{"formula": "clean (100) surface of tungsten", "case": "one impact of a neutral 15 eV He atom, projectile launched perpendicular to the surface, aimed to miss one top-layer tungsten atom by 1.29 Å and another by 1.64 Å, 0 K target, depths taken from the highest host atom, negative above it", "xc": "r2SCAN molecular dynamics", "remark": "one trajectory, not a mean", "net potential-energy increase ΔEp after 17.3 fs [eV]": 10.14, "net potential-energy increase ΔEp after 23.1 fs [eV]": 10.52, "net potential-energy increase ΔEp after 32.9 fs [eV]": 11.53, "net potential-energy increase ΔEp after 42 fs [eV]": 4.34, "net potential-energy increase ΔEp after 51 fs [eV]": 1.69, "net potential-energy increase ΔEp after 59.3 fs [eV]": 1.77}